First-principles data

Formula & Case & Theory & Remark & d_Si–H of the adsorbed species [angstrom] & d_Si–Cl of the adsorbed species [angstrom] \\
\hline
SiH₃Cl adsorbed on the Si-terminated CoSi₂(111) surface pre-covered by 9.9 Cl nm⁻² & 1.12 nm² cell & rev-vdW-DF2 & the surface itself rearranges; the layer has a lower arrangement that the search missed; may include a further rebuilding of the surface & 1.49 & 2.07 \\